Simulation summary

According to r²SCAN, Be substituting for Si in fluorite-type CoSi2 (space group Fm-3m) (1 in 32) has a density of states N(E) averaged over approximately EF ± 0.4 eV of 0.394 states/eV per atom.
According to r²SCAN, Zr2AuAl2 intermetallic (space group C2/m) has a density of states N(E) averaged over approximately EF ± 0.4 eV of 0.568 states/eV per atom.